First-principles data

* monoclinic hafnia, (Ti_Hf + S_O) complex, charge +1, spin 1/2, on the O site with 3 Hf at a mean 2.08 Å, about C1 symmetry, nucleus: Ti with 6 O at 1.87 to 2.45 Å and 1 S at 2.32 Å, part of the defect, 2.32 Å from the atom with the most spin: HSE06 hybrid DFT (remark: transition-metal guests' couplings missed their lab check; this charge is never the stable one) ⁴⁷Ti principal hyperfine coupling constant (smallest in magnitude) -0.60 MHz, principal value of A(⁴⁷Ti) with the second-largest magnitude 0.98 MHz, ⁴⁷Ti principal hyperfine coupling constant (largest in magnitude) 1.72 MHz, core-polarization contribution to the ⁴⁷Ti isotropic hyperfine coupling 0.66 MHz